Experiment gives bulk C (phase not stated) a band gap of 5.51 eV (0 K, indirect).
Q: What does non-SCC DFTB+LJ (tight binding) give for the (10-11) surface of lonsdaleite (C) (space group P63/mmc) (12.5 Å film, hydrogen-capped)?
A: The calculated band gap is 7.76 eV.